Calculated properties

PBEsol run on CoNi3Cu2Al6 [Amm2], neutral Al-on-Ni antisite (site 1 of 3), 24-atom cell, from the pure elements finished: E_f = 1.87 eV